Task: estimate the LAK on r²SCAN geometries result for an O vacancy holding one H (charge 0; as H on metal; the missing O was bonded to 3 Ga; nearest metals Ga at 1.7 Å, Ga at 1.9 Å, Ga at 2.1 Å, Ga at 3.4 Å and Ga at 3.5 Å) in amorphous Ga-Zn mixed oxide with a molar Ga-to-Zn ratio of 5:1 (remark: not checked against measurements; a learned potential made the glass; it may ionize in a larger cell; this form is never the stable one in HSE06).
Answer: RMS field spread σ_B of the whole In, Ga and H EPR hyperfine pattern about its center of gravity 81.0 mT, root-mean-square width of the entire electron spin resonance spectrum arising from indium, gallium and hydrogen hyperfine interactions (neglecting the nucleus that broadens it most) 44.3 mT and participation ratio (PR) of the spin density as a fraction of a roughly 170-atom cell 0.050

Q: What does DFT (r2SCAN) give for an O vacancy holding one H (charge 0; with one electron trapped on metals) in InGaZnO4 (amorphous, quench rate = 3 K/ps) (remark: not checked against measurements; a learned potential made the glass; such forms are almost never the stable ones; most sites may ionize in a larger cell)?
A: The standard deviation of the full EPR spectrum due to In, Ga and H hyperfine coupling, averaged over 6 sites is 258.2 mT, the minimum standard deviation of the full EPR spectrum due to In, Ga and H hyperfine coupling among 6 sites is 66.9 mT, the SD of the complete ESR hyperfine pattern from In, Ga and H (maximum of 6 sites) is 744.8 mT and the 1σ spread over 6 sites in the rms width of the full EPR spectrum due to In, Ga and H hyperfine splittings is 244.7 mT.

Task: estimate the LAK on r²SCAN geometries result for an O vacancy holding one H (charge 0; as H on metal; the missing O was bonded to 3 Ga; nearest metals Ga at 1.8 Å, Ga at 1.8 Å, Ga at 2.0 Å, Ga at 3.5 Å and Zn at 3.5 Å) in amorphous In-Ga-Zn oxide (In:Ga:Zn = 1:3:2) (remark: not checked against measurements; a learned potential made the glass; it may ionize in a larger cell; this form is never the stable one in HSE06).
Answer: RMS field spread σ_B of the whole In, Ga and H EPR hyperfine pattern about its center of gravity 78.6 mT, root-mean-square width of the entire electron spin resonance spectrum arising from indium, gallium and hydrogen hyperfine interactions (neglecting the nucleus that broadens it most) 46.7 mT and participation ratio (PR) of the spin density as a fraction of a roughly 170-atom cell 0.053

Q: What does HSE06 on r²SCAN geometries give for an O vacancy (charge +1; the missing O was bonded to 1 Ga and 3 Zn; nearest metals Ga at 1.6 Å, Zn at 2.0 Å, Zn at 2.0 Å, Zn at 2.6 Å and Zn at 3.5 Å) in a-InGaZnO (In:Ga:Zn = 1:3:6) (remark: not checked against measurements; a learned potential made the glass; this form is never the stable one in HSE06)?
A: The RMS field spread σ_B of the whole In, Ga and H EPR hyperfine pattern about its center of gravity is 68.1 mT, the root-mean-square width of the entire electron spin resonance spectrum arising from indium, gallium and hydrogen hyperfine interactions (neglecting the nucleus that broadens it most) is 3.3 mT and the participation ratio (PR) of the spin density as a fraction of a roughly 150-atom cell is 0.041.

Q: What does LAK on r²SCAN geometries give for an O vacancy holding two H (charge +1; as two H on metals; the missing O was bonded to 2 Ga and 1 Zn; nearest metals Ga at 2.0 Å, Zn at 2.0 Å, Ga at 2.4 Å, Zn at 3.1 Å and Ga at 3.2 Å) in amorphous Ga-Zn mixed oxide with a molar Ga-to-Zn ratio of 1:1 (remark: not checked against measurements; a learned potential made the glass; the structure isn't a minimum in HSE06; this form is never the stable one in HSE06)?
A: The RMS field spread σ_B of the whole In, Ga and H EPR hyperfine pattern about its center of gravity is 14.0 mT, the root-mean-square width of the entire electron spin resonance spectrum arising from indium, gallium and hydrogen hyperfine interactions (neglecting the nucleus that broadens it most) is 8.9 mT and the participation ratio (PR) of the spin density as a fraction of a roughly 160-atom cell is 0.049.

Q: What does LAK on r²SCAN geometries give for an O vacancy holding one H (charge 0; as H on metal; the missing O was bonded to 3 In; nearest metals In at 1.9 Å, In at 2.1 Å, In at 2.5 Å, Zn at 2.6 Å and In at 3.6 Å) in a-InGaZnO (In:Ga:Zn = 3:1:1) (remark: not checked against measurements; a learned potential made the glass; this form is never the stable one in HSE06)?
A: The RMS field spread σ_B of the whole In, Ga and H EPR hyperfine pattern about its center of gravity is 311.0 mT, the root-mean-square width of the entire electron spin resonance spectrum arising from indium, gallium and hydrogen hyperfine interactions (neglecting the nucleus that broadens it most) is 173.0 mT and the participation ratio (PR) of the spin density as a fraction of a roughly 170-atom cell is 0.046.

Q: What does HSE06 on r²SCAN geometries give for an O vacancy (charge +1; the missing O was bonded to 2 In and 1 Ga; nearest metals In at 1.9 Å, Ga at 2.2 Å, In at 2.2 Å, Zn at 3.8 Å and In at 3.9 Å) in a-InGaZnO (In:Ga:Zn = 2:1:1) (remark: not checked against measurements; a learned potential made the glass; this form is never the stable one in HSE06)?
A: The RMS field spread σ_B of the whole In, Ga and H EPR hyperfine pattern about its center of gravity is 385.5 mT, the root-mean-square width of the entire electron spin resonance spectrum arising from indium, gallium and hydrogen hyperfine interactions (neglecting the nucleus that broadens it most) is 12.0 mT and the participation ratio (PR) of the spin density as a fraction of a roughly 170-atom cell is 0.033.

Q: What does LAK on r²SCAN geometries give for an O vacancy holding one H (charge 0; as H on metal; the missing O was bonded to 2 Ga and 2 Zn; nearest metals Zn at 1.4 Å, Ga at 1.9 Å, Ga at 2.3 Å, Zn at 2.6 Å and Zn at 3.0 Å) in a-InGaZnO (In:Ga:Zn = 1:1:4) (remark: not checked against measurements; a learned potential made the glass; this form is never the stable one in HSE06)?
A: The RMS field spread σ_B of the whole In, Ga and H EPR hyperfine pattern about its center of gravity is 49.3 mT, the root-mean-square width of the entire electron spin resonance spectrum arising from indium, gallium and hydrogen hyperfine interactions (neglecting the nucleus that broadens it most) is 5.4 mT and the participation ratio (PR) of the spin density as a fraction of a roughly 160-atom cell is 0.049.